DFT results

Calculations on a (401) slab of Sn5O6 (P21) with r2SCAN yield a surface energy σ of 0.49 J m-2.
Calculations on BaTe3O9 (P21/m) with HSE06 yield a calculated band gap of 3.35 eV.
Calculations on V14Mo14O76Te (P1) with r²SCAN+rVV10 yield a crystallographic density Dx of 3.95 g cm⁻³, an energy above the convex hull of competing phases of 76 meV per atom and a crystal binding energy relative to isolated atoms of 5.75 eV atom⁻¹.
With r2SCAN, we obtain for MnCu3Sb2 (P4mm) a crystallographic density Dx of 7.91 g cm⁻³, an energy above the convex hull of competing phases of 67 meV per atom, a crystal binding energy relative to isolated atoms of 3.34 eV atom⁻¹ and a total density of states (TDOS) at EF of 0.27 per eV per atom.